Simulation summary

Formula	Symmetry	Functional	Remark	Result
In₄SbAs₃Ge₄S₄	R3m	DFT-LDA	doubtful: it includes the strain energy of another functional's geometry	E_form -0.23 eV atom⁻¹
Zn3SiO	Imma	r2SCAN meta-GGA	-	mean density of states in a window of roughly ±0.2 eV centred on EF 0.150 states/eV per atom
ScMnC₂	P4/nmm	PET-OMat-S (machine-learned potential)	-	polycrystalline shear modulus in the Voigt-Reuss-Hill approximation 90.95 GPa; aggregate Young's modulus Y (VRH) 236.7 GPa; C11 285.6 GPa; C12 147.6 GPa; C13 121.2 GPa; C33 458.3 GPa
BaCaAg₂Te₂F₂	P4mm	mTASK	-	calculated minimum direct band gap 2.896 eV